When a KDyS₂(0001)/BaSnO₃(100) junction, fit 3 is calculated with r2SCAN+rVV10 with HSE06 band edges (remark: 4f levels left out), the VBO (film − the substrate) is 2.09 eV and the CBO (film − the substrate) is 2.66 eV.

When P63mc MgTe(11-20) on P-4m2 Si3Ge(110) [diamond structure (100)] is calculated with r2SCAN+rVV10, the shortest nearest-neighbor distance across the interface is 2.58 angstrom and the interface dipole is 0.524 eV.

When a Ba₃V₂O₈(0001)/InGaO₃(0001) junction is calculated with r2SCAN+rVV10, the ideal work of separation is 0.246 J m⁻², the shortest nearest-neighbor distance across the interface is 2.97 angstrom and the interface dipole is 0.408 eV.

We ran r2SCAN+rVV10 on a Ni(111)/InGaN₂(010) [wurtzite (10-10)] junction and found that its shortest nearest-neighbor distance across the interface is 1.96 angstrom and its interface dipole is 0.633 eV.

We ran r²SCAN on Ca/GaP(001) and found that its energy per unit interface area is -2.74 J m⁻².

We ran r2SCAN+rVV10 on a ZrSi₂(021)/TaSi₂(0001) junction and found that its ideal work of separation is 2.97 J m⁻², its shortest nearest-neighbor distance across the interface is 2.37 angstrom and its contact potential across the interface is 0.647 eV.

When P-3m1 PtSe2(0001) on C2/c Ba2ZnO3(001) is calculated with r2SCAN+rVV10 with HSE06 band edges (remark: this method failed a lab check: a barrier's change between two metals on one substrate), the Schottky barrier height for electrons is 2.87 eV and the Schottky barrier height for holes is 1.60 eV.

When a TaN(10-11) [P-6m2]/LaCuO₂(01-12) junction is calculated with r2SCAN+rVV10 (remark: this method failed a lab check: work of separation), the ideal work of separation is 2.66 J m⁻².

We ran r2SCAN+rVV10 on a ZrSi₂(001)/HfSe₂(0001) junction and found that its shortest nearest-neighbor distance across the interface is 2.90 angstrom and its interface dipole is -0.594 eV.

We ran a dielectric-dependent hybrid+SOC on K0.5Ag0.5NbO3/SrTiO3 on KTa0.5Sb0.5O3(001) (remark: this method failed a lab check: barrier for electrons) and found that its CBO (second layer − the first layer) is 0.551 eV.

We ran r2SCAN+rVV10 on P63/mmc Re(10-10) on I4/mmm Sr3Ti2O7(001) and found that its shortest nearest-neighbor distance across the interface is 1.93 angstrom and its interface dipole is 3.39 eV.

When the Al₀.₆₂₅Ga₀.₃₇₅As₀.₅P₀.₅/AlP heterojunction (substrate: GaP(110)) is calculated with HSE06+SOC, the CBO (second layer − the first layer) is -0.182 eV, the VBO (first layer − the second layer) is 0.652 eV, the computed energy gap of the first layer is 1.72 eV and the computed energy gap of the second layer is 2.19 eV.

We ran r2SCAN+rVV10 on a W₂C(111)/Nb₃Al₂C(100) junction and found that its ideal work of separation is 4.97 J m⁻², its shortest nearest-neighbor distance across the interface is 2.10 angstrom and its contact potential across the interface is 0.239 eV.

We ran r2SCAN+rVV10 with HSE06 band edges on a ZnGa₂O₄(111)/K₃Bi(0001) junction and found that its VBO (film − the substrate) is -3.50 eV and its CBO (film − the substrate) is 0.752 eV.

We ran r2SCAN+rVV10 on a Ni(111)/Se(10-10) junction (remark: this method failed a lab check: work of separation) and found that its ideal work of separation is 2.47 J m⁻².

We ran r2SCAN+rVV10 on a Ga₂AsP(100) [zincblende (110)]/BaSnO₃(100) junction and found that its ideal work of separation is 1.15 J m⁻², its shortest nearest-neighbor distance across the interface is 1.90 angstrom and its interface dipole is 0.980 eV.

We ran r2SCAN+rVV10 with HSE06 band edges on R-3m RbTmO2(0001) on F-43m GaAs(100) (remark: 4f levels left out) and found that its VBO (film − the substrate) is 0.396 eV and its CBO (film − the substrate) is 4.21 eV.

We ran r²SCAN on Al/GaAs(110) and found that its energy per unit interface area is 0.567 J m⁻².

We ran r2SCAN+rVV10 on a Pd₁₆S₇(110)/SnSe(010) [Cmcm] junction (remark: this method failed a lab check: work of separation) and found that its ideal work of separation is 1.49 J m⁻².

When the Co(10-10)/GeS monolayer junction is calculated with r2SCAN+rVV10 with HSE06 band edges (remark: the sheet didn't stay whole; this method failed a lab check: a barrier's change between two contacts, against spectra), the Schottky barrier height for electrons is 0.795 eV and the Schottky barrier height for holes is 1.60 eV.

When a KCl(100)/TaON(100) junction is calculated with r2SCAN+rVV10 with HSE06 band edges, the VBO (film − the substrate) is -0.557 eV and the CBO (film − the substrate) is 2.96 eV.

We ran r2SCAN+rVV10 with HSE06 band edges on a Ba₂ZrO₄(001)/SnO₂(110) junction and found that its VBO (film − the substrate) is 1.87 eV and its CBO (film − the substrate) is 3.62 eV.

When P4/nmm SrHCl(001) on R-3m Ba2NF(10-14) is calculated with r2SCAN+rVV10, the ideal work of separation is 0.387 J m⁻², the shortest nearest-neighbor distance across the interface is 3.19 angstrom and the interface dipole is 0.161 eV.

We ran r2SCAN+rVV10 on P-3m1 Ac2O3(0001) on F-43m InP(111)A, fit 2 and found that its ideal work of separation is 1.34 J m⁻², its shortest nearest-neighbor distance across the interface is 2.21 angstrom and its interface dipole is -1.31 eV.